Computed values

DD-r²SCAN run on diamond cubic Si (space group Fd-3m), Te on Si's site, in its lowest form at each charge finished: elastic dipole P at charge +2, Fermi level at the valence band maximum, with P_ij = P δ_ij (positive for expansion of the host) = 8.4 eV